Cu2Al4AsPSe4 in C222 by optB88-vdW => mean electron mass 0.18 electron masses
germanium diarsenide (GeAs₂) in No. 55, nanosheet, 2-layer by r2SCAN+D3(BJ) => mean electron mass 0.19 electron masses
tin disulfide (SnS₂) in No. 166, nanosheet, 2-layer by r2SCAN+rVV10 => mean electron mass 0.37 electron masses
MgAgInSeS₂ in No. 8 by SCAN => mean electron mass 0.17 electron masses
Sb₆S₄Te₅ in No. 8 by r2SCAN+rVV10+SOC (remark: doubtful: the gap is so narrow that the bands may be inverted) => mean electron mass 0.18 electron masses
Rb₂GeClBr₃ in No. 71 by optB88-vdW => mean electron mass 0.18 electron masses
strontium iodide (SrI₂) in No. 166, nanosheet, number of layers: 1 by HISS => mean electron mass 0.56 electron masses
BaSrNi₂O₆ in No. 187 by PBEsol => mean electron mass 1.30 electron masses
Cs₂Ga₂P₂O in No. 12 by PBEsol => mean electron mass 0.31 electron masses
MgAcReO6 in P312 by TASK => mean electron mass 1.44 electron masses
ScIn₂AlN₄ in No. 82 by PBEsol => mean electron mass 0.32 electron masses
RbLiGeF₆ in No. 149 by PBEsol => mean electron mass 0.70 electron masses